Compound  Case  Theory  Remark  Energy barrier from the adsorbed reactants to the transition state [eV]  Saddle-point energy relative to the separated-reactant asymptote [eV]  E(TS) − E(adsorbed products) [eV]
Ge(100)-(2×1), with one H on each dimer atom  etch step (*Ge)2(*GeH)Ge(OH) + H2O(g) + H2O(g) → (*Ge)(*GeH)Ge(OH)2 + *GeH + H2O(g) (H2O breaking the Ge-Ge back bond, with a second H2O as the proton's relay), 1.28 nm² cell  HSE06-D3(BJ)//r2SCAN+rVV10  r2SCAN+rVV10 missed its lab check on barriers  2.10  1.17  1.07